First-principles data

[PBEsol] trigonal Co2MoSi4W2 (P3m1, #156): single-crystal elastic constant C33 = 300.5 GPa, single-crystal elastic constant C44 = 69.81 GPa, polycrystalline Poisson's ratio ν (Hill average) = 0.381, polycrystalline longitudinal sound velocity = 5.559 km/s, transverse acoustic velocity v_T in polycrystalline form = 2.436 km/s, Debye temperature from elastic wave velocities = 334.7 K
[HSE06] Co4ZnAl3 (P4/mmm): single-crystal elastic constant C33 = 334.8 GPa, single-crystal elastic constant C44 = 155.2 GPa, polycrystalline Poisson's ratio ν (Hill average) = 0.212, polycrystalline longitudinal sound velocity = 7.311 km/s, transverse acoustic velocity v_T in polycrystalline form = 4.422 km/s, Debye temperature from elastic wave velocities = 650.4 K
[HSE06] LaAu2Cd2 (I4/mmm): single-crystal elastic constant C33 = 130.0 GPa, single-crystal elastic constant C44 = 28.78 GPa, polycrystalline Poisson's ratio ν (Hill average) = 0.351, polycrystalline longitudinal sound velocity = 3.244 km/s, transverse acoustic velocity v_T in polycrystalline form = 1.553 km/s, Debye temperature from elastic wave velocities = 181.0 K
[HSE06] ZrW2 (P63/mmc): single-crystal elastic constant C33 = 361.4 GPa, single-crystal elastic constant C44 = 80.45 GPa, polycrystalline Poisson's ratio ν (Hill average) = 0.315, polycrystalline longitudinal sound velocity = 5.098 km/s, transverse acoustic velocity v_T in polycrystalline form = 2.651 km/s, Debye temperature from elastic wave velocities = 334.4 K
[PBEsol] tetragonal MgPt2Zr3 (P4/mmm, #123): single-crystal elastic constant C33 = 139.0 GPa, single-crystal elastic constant C44 = 38.26 GPa, polycrystalline Poisson's ratio ν (Hill average) = 0.397, polycrystalline longitudinal sound velocity = 4.044 km/s, transverse acoustic velocity v_T in polycrystalline form = 1.670 km/s, Debye temperature from elastic wave velocities = 211.2 K
[r2SCAN] tetragonal Ru4TaW4 (I4/mmm, #139): single-crystal elastic constant C33 = 452.5 GPa, single-crystal elastic constant C44 = 119.3 GPa, polycrystalline Poisson's ratio ν (Hill average) = 0.333, polycrystalline longitudinal sound velocity = 5.236 km/s, transverse acoustic velocity v_T in polycrystalline form = 2.623 km/s, Debye temperature from elastic wave velocities = 352.3 K
[PBEsol] trigonal O6PtSrTe (P312, #149): single-crystal elastic constant C33 = 110.8 GPa, single-crystal elastic constant C44 = 43.56 GPa, polycrystalline Poisson's ratio ν (Hill average) = 0.309, polycrystalline longitudinal sound velocity = 5.027 km/s, transverse acoustic velocity v_T in polycrystalline form = 2.641 km/s, Debye temperature from elastic wave velocities = 363.2 K
[PBEsol] trigonal Al2C2CrTa3 (P3m1, #156): single-crystal elastic constant C33 = 327.0 GPa, single-crystal elastic constant C44 = 156.8 GPa, polycrystalline Poisson's ratio ν (Hill average) = 0.236, polycrystalline longitudinal sound velocity = 5.959 km/s, transverse acoustic velocity v_T in polycrystalline form = 3.502 km/s, Debye temperature from elastic wave velocities = 487.2 K
[r2SCAN] Sc3CoIn3Ge2 (P-62m): single-crystal elastic constant C33 = 154.1 GPa, single-crystal elastic constant C44 = 71.66 GPa, polycrystalline Poisson's ratio ν (Hill average) = 0.242, polycrystalline longitudinal sound velocity = 5.124 km/s, transverse acoustic velocity v_T in polycrystalline form = 2.990 km/s, Debye temperature from elastic wave velocities = 368.7 K
[PBEsol] tetragonal CaCoNiSi2 (I-4m2, #119): single-crystal elastic constant C33 = 190.2 GPa, single-crystal elastic constant C44 = 86.35 GPa, polycrystalline Poisson's ratio ν (Hill average) = 0.271, polycrystalline longitudinal sound velocity = 6.489 km/s, transverse acoustic velocity v_T in polycrystalline form = 3.639 km/s, Debye temperature from elastic wave velocities = 492.9 K
[HSE06] hexagonal CSiZr2 (P63/mmc, #194): single-crystal elastic constant C33 = 292.9 GPa, single-crystal elastic constant C44 = 122.9 GPa, polycrystalline Poisson's ratio ν (Hill average) = 0.227, polycrystalline longitudinal sound velocity = 7.279 km/s, transverse acoustic velocity v_T in polycrystalline form = 4.324 km/s, Debye temperature from elastic wave velocities = 565.8 K
[PBEsol] hexagonal In2IrMg4Pt (P-6m2, #187): single-crystal elastic constant C33 = 141.8 GPa, single-crystal elastic constant C44 = 23.50 GPa, polycrystalline Poisson's ratio ν (Hill average) = 0.348, polycrystalline longitudinal sound velocity = 4.149 km/s, transverse acoustic velocity v_T in polycrystalline form = 2.001 km/s, Debye temperature from elastic wave velocities = 250.0 K
[PBEsol] tetragonal OsSi2V5 (P-4m2, #115): single-crystal elastic constant C33 = 504.8 GPa, single-crystal elastic constant C44 = 129.9 GPa, polycrystalline Poisson's ratio ν (Hill average) = 0.249, polycrystalline longitudinal sound velocity = 7.238 km/s, transverse acoustic velocity v_T in polycrystalline form = 4.182 km/s, Debye temperature from elastic wave velocities = 594.6 K
[r2SCAN] rhombohedral AlInSe2 (R-3m, #166): single-crystal elastic constant C33 = 91.81 GPa, single-crystal elastic constant C44 = 16.97 GPa, polycrystalline Poisson's ratio ν (Hill average) = 0.300, polycrystalline longitudinal sound velocity = 3.978 km/s, transverse acoustic velocity v_T in polycrystalline form = 2.125 km/s, Debye temperature from elastic wave velocities = 246.6 K
[PBEsol] Au4Pd4Ge (I4/mmm): single-crystal elastic constant C33 = 196.2 GPa, single-crystal elastic constant C44 = 46.97 GPa, polycrystalline Poisson's ratio ν (Hill average) = 0.400, polycrystalline longitudinal sound velocity = 3.859 km/s, transverse acoustic velocity v_T in polycrystalline form = 1.577 km/s, Debye temperature from elastic wave velocities = 211.9 K
[vdW-DF3-opt2] P2Se3 (P-3m1): single-crystal elastic constant C33 = 47.70 GPa, single-crystal elastic constant C44 = 9.09 GPa, polycrystalline Poisson's ratio ν (Hill average) = 0.277
[PBEsol] tetragonal Ca2Ni2O5 (P4/mmm, #123): single-crystal elastic constant C33 = 195.7 GPa, single-crystal elastic constant C44 = 26.02 GPa, polycrystalline Poisson's ratio ν (Hill average) = 0.366, polycrystalline longitudinal sound velocity = 6.750 km/s, transverse acoustic velocity v_T in polycrystalline form = 3.106 km/s, Debye temperature from elastic wave velocities = 469.0 K
[HSE06] tetragonal AlCo3Mo2 (P4/mmm, #123): single-crystal elastic constant C33 = 426.8 GPa, single-crystal elastic constant C44 = 183.9 GPa, polycrystalline Poisson's ratio ν (Hill average) = 0.245, polycrystalline longitudinal sound velocity = 7.218 km/s, transverse acoustic velocity v_T in polycrystalline form = 4.194 km/s, Debye temperature from elastic wave velocities = 605.5 K
[r2SCAN] tetragonal NbRu2V3 (P4/mmm, #123): single-crystal elastic constant C33 = 365.2 GPa, single-crystal elastic constant C44 = 55.00 GPa, polycrystalline Poisson's ratio ν (Hill average) = 0.371, polycrystalline longitudinal sound velocity = 6.061 km/s, transverse acoustic velocity v_T in polycrystalline form = 2.746 km/s, Debye temperature from elastic wave velocities = 381.8 K
[HSE06] rhombohedral O8PbRb2Se2 (R-3m, #166): single-crystal elastic constant C33 = 61.50 GPa, single-crystal elastic constant C44 = 16.90 GPa, polycrystalline Poisson's ratio ν (Hill average) = 0.301, polycrystalline longitudinal sound velocity = 3.387 km/s, transverse acoustic velocity v_T in polycrystalline form = 1.807 km/s, Debye temperature from elastic wave velocities = 234.9 K
[LDA] Ba4Mg3Zn (P4/mmm): single-crystal elastic constant C33 = 30.33 GPa, single-crystal elastic constant C44 = 20.75 GPa, polycrystalline Poisson's ratio ν (Hill average) = 0.241, polycrystalline longitudinal sound velocity = 3.101 km/s, transverse acoustic velocity v_T in polycrystalline form = 1.812 km/s, Debye temperature from elastic wave velocities = 182.3 K
[HSE06] tetragonal AlBa2O4 (I4/mmm, #139): single-crystal elastic constant C33 = 150.7 GPa, single-crystal elastic constant C44 = 40.05 GPa, polycrystalline Poisson's ratio ν (Hill average) = 0.281, polycrystalline longitudinal sound velocity = 5.167 km/s, transverse acoustic velocity v_T in polycrystalline form = 2.854 km/s, Debye temperature from elastic wave velocities = 387.6 K
[HSE06] RbLaS2 (R-3m): single-crystal elastic constant C33 = 62.55 GPa, single-crystal elastic constant C44 = 20.50 GPa, polycrystalline Poisson's ratio ν (Hill average) = 0.254, polycrystalline longitudinal sound velocity = 4.266 km/s, transverse acoustic velocity v_T in polycrystalline form = 2.451 km/s, Debye temperature from elastic wave velocities = 258.7 K
[AM05] hexagonal TeTi2 (P63/mmc, #194): single-crystal elastic constant C33 = 222.4 GPa, single-crystal elastic constant C44 = 77.68 GPa, polycrystalline Poisson's ratio ν (Hill average) = 0.256, polycrystalline longitudinal sound velocity = 5.397 km/s, transverse acoustic velocity v_T in polycrystalline form = 3.092 km/s, Debye temperature from elastic wave velocities = 378.9 K